ScAgGe (scandium silver germanide) (P-6m2, #187) was studied in PBEsol, where its density of states within about 0.4 eV of the Fermi energy equals 0.383 states/eV per atom. Within SevenNet-l3i5 (machine-learned potential), the point defect Te_Br in Cs2PdI2Br4 (I4/mmm, #139) (site fraction 1/16) is found to have a substitution energy of 1.00 eV. The (101) surface of Mg5PdAg4 (P4/mmm) (12.7 Å film) was studied in r²SCAN, where its surface energy σ equals 1.17 J m⁻². Within r²SCAN, TiVO4 (titanium vanadium oxide) (Pmma, #51) is found to have an a of 3.818 Å, a unit-cell parameter b of 3.649 Å, a c-axis length of 9.626 Å, a calculated density of 4.032 g/cm³, a mean nearest-neighbour (NN) spacing of 1.885 Å and a shortest interatomic distance of 1.863 Å.